We ran r2SCAN with semicore states on a Zn atom (bonded to 5 O at 1.92 to 2.35 Å) in underdense amorphous InGaZnO4 of density 5.53 g/cm³ (pristine, quenched model 3) (remark: such values missed their lab check; a learned potential made the glass) and found that its ⁶⁷Zn NMR quadrupolar coupling parameter C_Q is 15.7 MHz.